Q: What does r2SCAN give for orthorhombic Ac1 O3 Rh1 (space group Pnma)?
A: The reaction energy for O2 evolution is 3.71 eV per molecule and the weight fraction released as O2 in the first step is 6.3 %.

Task: estimate the r2SCAN result for hexagonal C2 Cr2 Ge1 Ti1 (space group P6_3/mmc).
Answer: calculated density 6.09 g cm⁻³, ΔE vs. competing phases -41 meV/atom and total DOS at the Fermi energy 0.38 per eV per atom

Task: estimate the r2SCAN result for rhombohedral Au1 Sn1 Tc1 Te1 Th2 (space group R3m).
Answer: cell volume per atom 26.5 Å^3/atom

Task: estimate the r2SCAN result for the trigonal Co2 Mg3 Ru1(0001) surface (space group P-3m1).
Answer: E_vac − E_F 3.46 eV

Q: What does r2SCAN give for La3Y2Si5 (space group C2/m)?
A: The cell volume per atom is 24.4 Å^3/atom.

Q: What does r2SCAN give for the tetragonal Ni2 Pd3(107) surface (space group I4/mmm)?
A: The E_vac − E_F is 4.86 eV.

Task: estimate the r2SCAN result for rhombohedral Ba1 F2 H1 Mn1 O2 P1 Y2 (space group R3m).
Answer: bulk modulus 83 GPa

Q: What does r2SCAN give for MnTcO3 (space group Pnma)?
A: The E_form is -1.77 eV atom⁻¹.

Q: What does r2SCAN give for Cu3GaO3 (space group R-3m)?
A: The calculated density is 6.37 g cm⁻³, the ΔE vs. competing phases is 57 meV/atom, the cohesive energy per atom is 4.32 eV atom⁻¹ and the total DOS at the Fermi energy is 0.23 per eV per atom.

Task: estimate the r2SCAN+rVV10 result for orthorhombic Bi1 La2 S5 (space group Pbam).
Answer: cell volume per atom 23.3 Å^3/atom

Q: What does r2SCAN give for tetragonal titania (space group P4_2/nnm)?
A: The calculated E_gap is 3.53 eV.
In the lab, TiO2 (phase not stated) shows a band gap of 3.2 eV.

Q: What does r2SCAN+U+rVV10 give for BaFe2O3(OH)2·7H2O (space group P-1)?
A: The bulk modulus is 29 GPa.

Q: What does HSE06 give for monoclinic germanium(IV) nitride (space group Cm)?
A: The calculated E_g^dir is 1.90 eV and the calculated band gap with SOC is 1.49 eV.

Q: What does r2SCAN+rVV10 give for monoclinic Al1 In1 O4 Sn1 (space group Pc)?
A: The total magnetic moment per atom is 0.00 μB per atom.

Task: estimate the r2SCAN+U result for orthorhombic Co1 O6 Rh3 (space group Pnma).
Answer: calculated density 7.18 g cm⁻³, ΔE vs. competing phases 96 meV/atom and total DOS at the Fermi energy 0.40 per eV per atom

Task: estimate the r2SCAN result for triclinic Al2 Mn1 Sn1 (space group P-1).
Answer: E_form -0.15 eV atom⁻¹